Calculations on PCl3 adsorbed on bare CoSi2(111), ending in a Si-Co-Si trilayer (coverage 0.91 per nm², intact) with rev-vdW-DF2 (remark: at best metastable, as a reacted form is lower in r2SCAN+rVV10) yield a shortest bond from adsorbate P to surface Co of 2.10 Å.